Calculated properties

Calculations on substitutional O on the N site (next to 2 In and 4 Sc) in InScN2 (P4/mmm) (site fraction 1/16) with DFT (PBEsol) yield a unit cell dimension a of 3.219 Å, a c of 4.612 Å, a mean dopant–neighbour distance over the 6 closest atoms of 2.338 Å and a relative variation of the volume per atom of 0.086 %.